DFT results

We ran r2SCAN on HgS2O7 [P21] and found that its volume is 15.4 Å^3/atom.